{"formula": "hexagonal gallium mononitride (GaN)", "sg": "P6₃mc, hexagonal", "case": "interstitial Be at the threading mixed (a+c) dislocation, Burgers vector b = 1/3⟨11-23⟩, ξ ∥ [0001], glide plane (11̄00), most stable core structure found, defect spacing of 10.4 Å along the dislocation line", "xc": "DFT-r2SCAN", "distance from Be to its nearest atom (at the core, charge +2) [Å]": 1.62, "Löwdin charge of Be (at the core, charge +2) [e]": 1.57, "distance of its best site from the core's centre (charge +2) [Å]": 2.7, "excess Voronoi volume of its best site in the clean core (charge +2) [%]": 11.0}
{"formula": "hexagonal aluminium nitride (AlN)", "sg": "P6₃mc, hexagonal", "case": "interstitial Be at the threading mixed (a+c) dislocation, Burgers vector b = 1/3⟨11-23⟩, ξ ∥ [0001], glide plane (11̄00), most stable core structure found, defect spacing of 10.0 Å along the dislocation line", "xc": "DFT-r2SCAN", "distance from Be to its nearest atom (at the core, charge 0) [Å]": 1.57, "Löwdin charge of Be (at the core, charge 0) [e]": 1.54, "distance of its best site from the core's centre (charge 0) [Å]": 3.4, "excess Voronoi volume of its best site in the clean core (charge 0) [%]": 9.5}
{"formula": "hexagonal carborundum (SiC)", "sg": "P6₃mc, hexagonal", "case": "Be on Si's site at the C core of the basal 30° Shockley partial, 4H polytype, Burgers vector 1/3⟨1-100⟩, line along ⟨11-20⟩, glide plane (0001), core structure: glide set, with its core atoms paired along the line, one defect per 12.3 Å of line", "xc": "DFT-r2SCAN", "distance from Be to its nearest atom (in the bulk, charge -2) [Å]": 1.90, "Löwdin charge of Be (in the bulk, charge -2) [e]": 1.51}